Calculated properties

crystal & space group & functional & total magnetic moment per atom [μB/atom] \\
\hline
K$_{3}$AlTe$_{3}$ & P2$_{1}$/c & r²SCAN & 0.00 \\